Task: estimate the DFT (r2SCAN) result for SrAuPtSi₂ [I-4m2] (keeping the SrAuCuSi₂ lattice).
Answer: near-Fermi-level density of states (DOS, window half-width ≈ 0.2 eV) 0.446 states/eV per atom, free-carrier plasma energy averaged over all directions 5.284 eV, unscreened plasma energy in the basal plane 5.320 eV, unscreened plasma frequency along c 5.211 eV, direction-averaged resistivity scaling figure of merit (ρ0λ) 13.40 10⁻¹⁶ Ω m² and resistivity–mean free path product in the basal plane 13.17 10⁻¹⁶ Ω m²

Q: What does LDA (VWN) give for ScPt₂Zn [I4/mmm] (-2.25% uniaxial strain parallel to [100])?
A: The near-Fermi-level density of states (DOS, window half-width ≈ 0.2 eV) is 0.300 states/eV per atom and the mean Fermi speed is 7.215 10⁵ m/s.

Task: estimate the DFT-PBEsol result for In₃RhGa₂ [Immm] (keeping the Mg₃RhGa₂ lattice).
Answer: near-Fermi-level density of states (DOS, window half-width ≈ 0.2 eV) 0.438 states/eV per atom

Q: What does TPSS give for NbSiP [P4/nmm] (+1.5% shear, axes [001] and [110])?
A: The near-Fermi-level density of states (DOS, window half-width ≈ 0.2 eV) is 0.212 states/eV per atom, the strain energy is 0.259 meV/atom and the shearing stress is 0.569 GPa.